Calculations on the (001) face of Nb₂Co₇ intermetallic (C2/m, monoclinic) (slab thickness = 5.8 Å) with HSE03 yield a magnetic moment of 1.54 μB/atom. With r2SCAN+D3(BJ)-ATM, we obtain for the titanium copper antimonide Ti₁₀CuSb₅ (C2, monoclinic) a density of states within about 0.4 eV of the Fermi level of 0.831 states/eV per atom. With HSE, we obtain for the (001) surface of Ba5Sb4 (Cmce) (13.5 Å film) a calculated band gap of 1.21 eV. With r²SCAN, we obtain for gold replacing iron (AuFe) (next to 6 Ga and 3 U) in U₃Fe₂PtGa₃ intermetallic (P3, trigonal) (sublattice concentration 1/6) (remark: doubtful: it includes the strain energy of another functional's geometry) a substitution energy of -1.16 eV. With r²SCAN, we obtain for a neutral interstitial hydrogen atom (Hᵢ) in lithium hafnium fluoride Li₂HfF₆ (P3̄1m, trigonal) (cell size N_atoms = 27) (remark: doubtful: the cell's symmetry or starting geometry may have kept it from a lower structure) a largest spin moment on one atom of 0.122 μB. With SevenNet-l3i5 (machine-learned potential), we obtain for arsenic replacing selenium (AsSe) (site 2 of 3) in Pb₃SnSSe₃ (Pmm2, orthorhombic) (sublattice concentration 1/12) a substitution energy of 0.96 eV. With r²SCAN, we obtain for neutral titanium on the calcium site (TiCa) in calcium titanium oxide Ca₂TiO₄ (Fddd, orthorhombic) (cell size N_atoms = 28) a calculated widest gap near the Fermi level of 3.579 eV and a calculated gap between filled and empty levels of 0.330 eV. With GGA-PBEsol, we obtain for CrRhPt4 (Cm) a mean distance from Rh to its 12 nearest neighbours of 2.715 Å and a mean distance from Pt to its 12 nearest neighbours of 2.739 Å. With r²SCAN, we obtain for neutral indium on the aluminum site (InAl) (site 1 of 3) in Sc₆InAl₅ intermetallic (Immm, orthorhombic) (cell size N_atoms = 24) a mean outward shift of the defect site's first shell of neighbours of 0.043 Å and a largest shift of a host atom of 0.050 Å. Calculations on selenium replacing sulfur (SeS) (site 1 of 3) in indium sulfide In₂S₃ (P1̄, triclinic) (sublattice concentration 1/18) with GGA-PBEsol yield a lattice constant a of 3.912 Å, a lattice constant b of 6.405 Å, a lattice constant c of 9.533 Å, a mean distance from the doped site to its 4 nearest neighbours of 2.699 Å and a change in volume per atom of 1.594 %. With GGA-PBEsol, we obtain for neutral chromium on the manganese site (CrMn) (site 1 of 2) in Mn₂CrGeS₆ (R3, rhombohedral) (30-atom supercell, elemental reference states) a formation energy of -0.21 eV. With PET-OMAD-S (machine-learned potential), we obtain for the neutral sulfur vacancy (VS) (site 4 of 7) in TaW₃S₇Te (P1, triclinic) (24-atom supercell, elemental reference states) (remark: doubtful: it includes the strain energy of another functional's geometry) a formation energy of 3.52 eV. Calculations on Co₃Sn₄ intermetallic (R3̄m, rhombohedral) with r2SCAN+rVV10 yield a density of states within about 0.2 eV of the Fermi level of 0.749 states/eV per atom. With PBEsol+D3, we obtain for a sheet of Sn2Ge2S3Se5 (Pm) (1 layer) (remark: doubtful) an ionization potential of 6.12 eV. Calculations on the (010) face of hafnium platinum silicide HfPtSi₂ (Pmn2₁, orthorhombic) (slab thickness = 11.4 Å) with r2SCAN+rVV10 (remark: doubtful: it includes the strain energy of another functional's geometry) yield a surface energy of 2.07 J/m2. With PET-OMat-S+D3(BJ) (machine-learned potential), we obtain for neutral gallium on the aluminum site (GaAl) (next to 2 As and 2 P) in GaAl₄P₂As₃ (I4̄m2, tetragonal) (50-atom supercell, elemental reference states) a formation energy of 0.30 eV. Calculations on gold replacing zinc (AuZn) (site 1 of 4) in Cd₂Zn₄S₃Se₃ (Pm, monoclinic) (sublattice concentration 1/8) with GGA-PBEsol yield a calculated widest gap near the Fermi level of 0.630 eV and a calculated gap between filled and empty levels of 0.000 eV. Calculations on the (010) face of Ta₃Mo intermetallic (Immm, orthorhombic) (slab thickness = 6.9 Å) with EAM (force field) yield a surface energy of 2.09 J/m2. With r²SCAN, we obtain for gadolinium replacing niobium (GdNb) in wolframite-type ScNbO₄ (sublattice concentration 1/4) a net spin moment of the cell of 5 μB and a largest spin moment on one atom of 6.663 μB. With SCAN+rVV10, we obtain for the neutral carbon vacancy (VC) (site 3 of 5) in Si₈C₇Ge (Pmm2, orthorhombic) (32-atom supercell, elemental reference states) (remark: doubtful: it includes the strain energy of another functional's geometry) a formation energy of 2.35 eV. Calculations on yttrium replacing lanthanum (YLa) (20-fold site) in LaPt₂Ni intermetallic (C2/m, monoclinic) (sublattice concentration 1/9) with GGA-PBEsol yield a density of states within about 0.4 eV of the Fermi level of 0.774 states/eV per atom, a spin polarisation near the Fermi level of -4.79 %, a net spin moment of the cell of 1.787 μB and a largest spin moment on one atom of 0.191 μB. Calculations on bismuth replacing selenium (BiSe) (site 2 of 3) in Pb₂Sn₂SSe₃ (P4mm, tetragonal) (sublattice concentration 1/12) with HSE (remark: doubtful) yield a net spin moment of the cell of 0.000 μB and a largest spin moment on one atom of 0.000 μB. With MS-B86bl, we obtain for Ti₁₂Zn₂AlGa intermetallic (Fm3̄, cubic) a density of states within about 0.4 eV of the Fermi level of 1.134 states/eV per atom. Calculations on AgZnGa intermetallic (P3m1, trigonal) with TM (remark: doubtful) yield a density of states within about 0.4 eV of the Fermi level of 0.344 states/eV per atom.